Computed values

When tetragonal Mg4 S1 Se1 Te2 (No. 115) is calculated with r2SCAN meta-GGA, the calculated smallest valence-to-conduction band gap at the same k-point is 2.440 eV.

When K4RuO4 (C2/m) is calculated with r2SCAN meta-GGA, the enthalpy of formation is -1.4 eV per atom.

We ran HSE06 hybrid DFT on rhombohedral Cd5 Mg3 S8 (No. 160) and found that its calculated VBM–CBM gap is 2.7 eV.

We ran BEEF-vdW on La3Rh2CdGa2 (Amm2) (on the lattice of La3Rh2InGa2) and found that its DOS near EF (about ±0.2 eV) is 0.823 states/eV per atom.

We ran WC on tetragonal Ag2 Li2 S4 Ti1 (No. 121) (+2% [001] uniaxial strain) and found that its strain energy Es is 0.785 meV atom⁻¹ and its applied uniaxial stress (σ > 0 for tension) is 0.647 GPa.

We ran BEEF-vdW on hexagonal In2 Se1 (No. 194) (remark: doubtful: it includes the strain energy of another functional's geometry) and found that its ΔE (vs. Pnnm phase) is -51.04 meV atom⁻¹.

We ran PET-OMat-S (machine-learned potential) on NiAuSn8 (C222) (remark: without LO-TO splitting) and found that its top zone-centre optical mode is 166 1/cm.

When orthorhombic Ir1 V5 (No. 65) ((100) plane strained biaxially by +3%, remaining dimensions unchanged) is calculated with TM, the DOS near EF (about ±0.2 eV) is 0.898 states/eV per atom.

When HfPdMnGa (F-43m) is calculated with WC, the DOS near EF (about ±0.2 eV) is 0.402 states/eV per atom and the ⟨vF⟩ is 1.883 10⁵ m/s.

We ran r2SCAN meta-GGA on rhombohedral Ba1 F6 Re1 (No. 148) (remark: doubtful: it includes the strain energy of another functional's geometry) and found that its enthalpy of formation is -3.0 eV per atom.

We ran r2SCAN meta-GGA on 1T-HfTe2 (No. 164) ((0001) plane strained biaxially by -3.6%, remaining dimensions unchanged) and found that its calculated VBM–CBM gap is 0.0 eV.

When tetragonal Ni2 Sc1 Si3 (No. 139) (+3% [100] uniaxial strain) is calculated with N12, the DOS near EF (about ±0.4 eV) is 0.495 states/eV per atom, the strain energy Es is 6.802 meV atom⁻¹ and the applied uniaxial stress (σ > 0 for tension) is 5.359 GPa.

When monoclinic Ge1 In1 S3 (No. 12) is calculated with r²SCAN+rVV10, the calculated smallest valence-to-conduction band gap at the same k-point is 1.228 eV.

We ran OFR2 on monoclinic Ru1 Si4 Zr4 (No. 12) and found that its DOS near EF (about ±0.2 eV) is 0.465 states/eV per atom.

When monoclinic Cd1 O8 P2 Ti1 (No. 12) is calculated with r2SCAN meta-GGA, the volume is 12 Å³/atom.

When hexagonal Hf5 Sb4 (No. 193) is calculated with r2SCAN meta-GGA, the single-crystal elastic constant C33 is 221.8 GPa, the single-crystal elastic constant C44 is 48.77 GPa, the Poisson's ratio (Voigt–Reuss–Hill average) is 0.317, the polycrystalline longitudinal elastic wave velocity vl is 3.957 km s⁻¹, the transverse elastic wave velocity in the polycrystal is 2.049 km s⁻¹ and the Debye temperature from elastic constants is 245.1 K.

We ran rev-vdW-DF2 on trigonal Sn1 Te2 Zn1 (No. 156) and found that its volume is 34 Å³/atom.

We ran MACE-MPA-0+D3(BJ) (machine-learned potential) on rhombohedral In1 P1 S1 Zn1 (No. 160) and found that its incompressibility is 68 GPa.

We ran TM on tetragonal Pd7 W1 (No. 139) (external pressure of 3 GPa) and found that its calculated VBM–CBM gap is 0.0 eV.

When Ta5W2 (I4/mmm) is calculated with PET-OMat-S (machine-learned potential), the single-crystal elastic constant C44 is 58.32 GPa, the Poisson's ratio (Voigt–Reuss–Hill average) is 0.377, the polycrystalline longitudinal elastic wave velocity vl is 4.072 km s⁻¹, the transverse elastic wave velocity in the polycrystal is 1.810 km s⁻¹ and the Debye temperature from elastic constants is 233.9 K.

We ran QSGW on tetragonal As1 B4 P3 (No. 121) and found that its calculated VBM–CBM gap is 2.1 eV.

We ran BEEF-vdW on hexagonal Al6 Mn1 Zn2 (No. 190) and found that its net magnetization is 0.1 μ_B/atom.

When HgInPSe (R3m) is calculated with DFT (PBEsol), the volume is 27 Å³/atom.

We ran r2SCAN meta-GGA on rhombohedral Ca1 Se2 Y1 (No. 166) ((0001) plane strained biaxially by +3%) and found that its DOS near EF (about ±0.2 eV) is 0.408 states/eV per atom, its ⟨vF⟩ is 5.847 10⁵ m/s, its strain energy Es is 14.79 meV atom⁻¹ and its mean biaxial stress (tension positive) is 3.116 GPa.